| formula | symmetry | system | method | remark | HSE06 migration barrier of interstitial Cu along the lowest-energy path [eV] |
|---|---|---|---|---|---|
| perovskite SnCaO₃ | - | ion: Cu, by: interstitial, directions: 1 | a search for hops corrected in HSE06 (with a learned potential, which alone relaxed some or all structures) | - | 0.525 |
| MgVO3 | Cmcm | ion: Cu, by: interstitial, directions: 1 | a search for hops corrected in HSE06 (with a learned potential, which alone relaxed some or all structures) | here with no correction for the supercell's size | 0.182 |